Calculated properties

Task: estimate the HSE06 result for FeCo4Ni8 in C2/m (at 8 GPa).
Answer: total magnetic moment per atom 1.3 μB/atom